ωB97M-V//ωB97X-D3(BJ) run on gas-phase dissociation HfF4(OMe2)⁻ → HfF4⁻ + Me2O (remark: not checked against measurements; the ion is at best metastable; a dipole-bound anion wouldn't show in this basis) finished: fragmentation energy at 0 K = 0.20 eV
ωB97M-V//ωB97X-D3(BJ) run on anion dissociation (WSF2⁻ → WSF + F⁻, gas phase) (remark: not checked against measurements) finished: fragmentation energy at 0 K = 4.50 eV
ωB97M-V//ωB97X-D3(BJ) run on gas-phase dissociation Mo(O)EtCl⁺ → MoEtCl⁺ + O (remark: not checked against measurements; unsure, as CCSD(T) disagrees) finished: fragmentation energy at 0 K = 6.27 eV
ωB97M-V//ωB97X-D3(BJ) run on the gas-phase dissociation tBuSH⁺ → tBu⁺ + SH, parent molecule: tert-butanethiol (remark: not checked against measurements) finished: fragmentation energy at 0 K = 0.74 eV
ωB97M-V//ωB97X-D3(BJ) run on gas-phase fragmentation [SiClI3]⁺ (rearranged structure) → Cl⁺ + SiI3 (remark: not checked against measurements) finished: fragmentation energy at 0 K = 8.05 eV
ωB97M-V//ωB97X-D3(BJ) run on the gas-phase dissociation ZnBrI⁻ → ZnI + Br⁻ (remark: not checked against measurements) finished: fragmentation energy at 0 K = 1.78 eV
ωB97M-V//ωB97X-D3(BJ) run on gas-phase dissociation Si(allyl)Me3⁺ → Si(allyl)Me2⁺ + CH3 (remark: not checked against measurements) finished: fragmentation energy at 0 K = 1.52 eV
ωB97M-V//ωB97X-D3(BJ) run on the gas-phase dissociation GeMe3I⁻ (in loosely held pieces) → GeMe2I + CH3⁻ (remark: not checked against measurements) finished: fragmentation energy at 0 K = 3.47 eV
ωB97M-V//ωB97X-D3(BJ) run on the gas-phase dissociation CoCl(CO)2⁺ → CoCl(CO)⁺ + CO (remark: not checked against measurements) finished: fragmentation energy at 0 K = 1.13 eV
ωB97M-V//ωB97X-D3(BJ) run on gas-phase dissociation Mo(cod)⁻ → Mo⁻ + cod, cod: 1,5-cyclooctadiene (remark: not checked against measurements; far from the other functionals; a ground state's spin is unsure; spin-contaminated) finished: fragmentation energy at 0 K = 1.44 eV
ωB97M-V//ωB97X-D3(BJ) run on gas-phase dissociation ZrF3(NMe2)⁻ → ZrF2(NMe2) + F⁻ (remark: not checked against measurements) finished: fragmentation energy at 0 K = 3.56 eV
ωB97M-V//ωB97X-D3(BJ) run on cleavage of free SbF5⁺ into SbF4 and F with the charge retained on the F fragment (remark: not checked against measurements) finished: fragmentation energy at 0 K = 7.73 eV